DFT results

Rh₃In₄ (space group R-3m) | r2SCAN | volume: 18.3 Å³/atom